First-principles data

r²SCAN gives HfO$_{2}$ in P2$_{1}$/c, No. 14 (baddeleyite structure, axes a < b < c, β = 100°, in tension along [010], other stresses relaxed) a separation of the hafnium–oxygen neighbours most extended by the load at 0% applied tensile strain of 2.231 Å, a separation of the hafnium–oxygen neighbours most extended by the load at 1% applied tensile strain of 2.238 Å, a separation of the hafnium–oxygen neighbours most extended by the load at 2.5% applied tensile strain of 2.250 Å, a separation of the hafnium–oxygen neighbours most extended by the load at 5% applied tensile strain of 2.281 Å, a separation of the hafnium–oxygen neighbours most extended by the load at 7.5% applied tensile strain of 2.330 Å and a separation of the hafnium–oxygen neighbours most extended by the load at 8.8% applied tensile strain of 2.372 Å.